Computed values

KAg(SO$_{4}$)$_{2}$ (space group P-1); r2SCAN; Bader partial charge averaged over K sites 0.91 e; Bader partial charge averaged over Ag sites 1.30 e; Bader partial charge averaged over S sites 4.04 e; Bader partial charge averaged over O sites -1.29 e
HfMnRhPt (space group I-4m2); r2SCAN; bulk resistivity times mean free path along the axis where the product is largest 35.3 ×10⁻¹⁶ Ω m²; transport spin polarisation 1 %
Tb$_{2}$InGe$_{2}$ (space group P4/mbm); r2SCAN (remark: metallic, and in good metals electrons carry most of the heat); bulk/shear modulus ratio 1.99; speed of longitudinal sound waves 3.84 km/s; transverse speed of sound 2.11 km/s; average elastic wave velocity v$_{m}$ 2.35 km/s; Θ$_{D}$ 247 K; minimum lattice thermal conductivity κ$_{min}$ 0.56 W m⁻¹ K⁻¹
NbCoNi$_{2}$ (space group Amm2); r2SCAN (remark: With all its spins parallel, the crystal lies 14 meV per spin above this order in r2SCAN, which is far less than in the model. So its spins don't follow the model, and none of these values can be relied on); Curie–Weiss temperature -219 K
Na2NpSbSe4 (space group P2/m); r2SCAN+rVV10; Np-projected spin moment magnitude from a calculation with spin-orbit coupling 3.57 μB
CsVO$_{2}$(NO$_{3}$)$_{2}$ (space group P2$_{1}$2$_{1}$2$_{1}$); r2SCAN; m*$_{h}$,∥c 16 mₑ
TaFe$_{4}$Pd (space group F-43m); r2SCAN; tantalum electric field gradient (V$_{zz}$) 0.00 ×10²¹ V/m²; iron electric field gradient (V$_{zz}$) -5.76 ×10²¹ V/m²; asymmetry parameter of the electric field gradient at Fe 0.00; palladium electric field gradient (V$_{zz}$) 0.00 ×10²¹ V/m²
Sc$_{2}$Co$_{3}$Sn (space group P6$_{3}$/mmc); r2SCAN; bulk resistivity times mean free path along the axis where the product is largest 29.3 ×10⁻¹⁶ Ω m²; transport spin polarisation 21 %
BaAu$_{2}$SiS$_{4}$ (space group I222); r2SCAN+rVV10; electron occupation of the 5p subshell per barium atom 6.0; centroid of the occupied Ba 5p PDOS (E$_{VBM}$ = 0) -13.41 eV; electron occupation of the 5d subshell per gold atom 9.6; centroid of the occupied Au 5d PDOS (E$_{VBM}$ = 0) -3.71 eV; electron occupation of the 3p subshell per silicon atom 2.2; electron occupation of the 3p subshell per sulfur atom 4.8
Y$_{4}$C$_{2}$BiSb (space group P-6m2); r2SCAN; plasma frequency 4.20 eV; Fermi-surface rms average of v$_{F}$ 7.04 ×10⁵ m/s; figure of merit ρ$_{0λ}$ 23.5 ×10⁻¹⁶ Ω m²; minimum plasma frequency 0.69 eV; ħω_p (max) 5.12 eV; ρ × λ (best axis) 16.1 ×10⁻¹⁶ Ω m²
CsNaZnBr$_{4}$ (space group P2$_{1}$/m); r2SCAN with spin–orbit coupling; r2SCAN E$_{g}$ w/ SOC 4.27 eV
NaSc(HPO4)2 (space group Cc); r2SCAN shifted to the HSE06 gap; n(0) 1.58; high-frequency relative permittivity 2.50; refractive index n (λ = 589 nm) 1.60; long-wavelength Δn 0.019; optical birefringence at 589 nm 0.020; Abbe value 66
La4C2F5 (space group Immm); r2SCAN; shear modulus 28.4 GPa; E 74.1 GPa; Poisson ratio 0.30; calculated density 5.47 g/cc; hydrostatic bulk modulus 61.3 GPa; universal elastic anisotropy (A$_{U}$) 0.53
RaBiAtO$_{6}$ (space group P312); r2SCAN; Bader volume averaged over Ra sites 31.2 Å^3; Bader volume averaged over Bi sites 13.0 Å^3; Bader volume averaged over At sites 15.3 Å^3; Bader volume averaged over O sites 17.9 Å^3
Ti2Pd3Sb (space group C2/m); r2SCAN; bulk resistivity times mean free path along the axis where the product is largest 28.6 ×10⁻¹⁶ Ω m²; transport spin polarisation 12 %
K$_{2}$CoPt$_{2}$O$_{6}$ (space group C2/m); r2SCAN+U; average volume per atom 13.8 Å^3/atom
Rb$_{3}$NaU$_{3}$Te$_{8}$ (space group R-3m); r2SCAN+rVV10; U-projected spin moment magnitude from a calculation with spin-orbit coupling 2.04 μB
CaPt$_{5}$Sb$_{2}$ (space group Immm); r2SCAN; ε$_{1}$ at 633 nm -4.1; ε$_{2}$ at 633 nm 18
Au$_{4}$ZnIn (space group Imma); r2SCAN; electron occupation of the 5d subshell per gold atom 9.7; Au 5d-band center vs. E$_{F}$ (occupied states) -4.65 eV; electron occupation of the 3d subshell per zinc atom 10; Zn 3d-band center vs. E$_{F}$ (occupied states) -7.61 eV; electron occupation of the 5s subshell per indium atom 1.3; In 5s-band center vs. E$_{F}$ (occupied states) -5.88 eV
Al2 Bi1 Te4 (space group I4/m, tetragonal); r2SCAN+rVV10; formation energy per atom -0.38 eV atom⁻¹
Sr$_{2}$Pt$_{2}$Zn$_{3}$ (space group C2/m); r2SCAN; ε$_{1}$ at 633 nm -8.5; ε$_{2}$ at 633 nm 11
Rb$_{2}$SrNpS$_{4}$ (space group P2/m); r2SCAN+rVV10; total magnetic moment per atom 0.38 μB/atom
MgFeInO4 (space group Imma); HSE06; maximum absolute site-projected moment within Fe spheres 3.90 μB; maximum absolute site-projected moment within O spheres 0.15 μB
Ni$_{7}$GeSb$_{2}$ (space group I4/mmm); r2SCAN; closest Ni–Ge contact distance 2.47 angstrom; minimum Ni–Ni interatomic distance 2.47 angstrom; closest Ni–Sb contact distance 2.54 angstrom
C$_{12}$H$_{22}$N$_{4}$ (space group P-1); r2SCAN+rVV10; electron band mass 2.90 mₑ
AgSbSO$_{2}$F$_{6}$ (space group P2$_{1}$/c); r2SCAN; E(VB) − E(VB−1) 0.00 eV
Zr$_{2}$ZnAs (space group Amm2); r2SCAN; density of states at the Fermi level 0.55 per eV per atom
CsF·2H$_{2}$O (space group Pmc2$_{1}$); r2SCAN+rVV10 shifted to the HSE06 gap; n(0) 1.44; high-frequency relative permittivity 2.07; refractive index n (λ = 589 nm) 1.45; long-wavelength Δn 0.003; optical birefringence at 589 nm 0.002; Abbe value 83
Rb$_{2}$Np$_{3}$IrO$_{12}$ (space group P1), iridium-193 Mössbauer spectra; r2SCAN; iridium isomer shift referenced to metallic iridium -0.71 mm/s
Pd3AuBi (space group P21/m); r2SCAN; C$_{44}$ 25.4 GPa; C$_{55}$ 25.5 GPa; C$_{66}$ 28.3 GPa; C$_{15}$ -5.2 GPa; C$_{25}$ 3.4 GPa; C$_{35}$ 0.4 GPa
Sr$_{2}$YRh$_{9}$ (space group R-3m); r2SCAN; formation energy per atom -0.30 eV atom⁻¹
Pd$_{3}$Au$_{4}$Zn$_{2}$ (space group Immm); r2SCAN; calculated band-gap energy 0.00 eV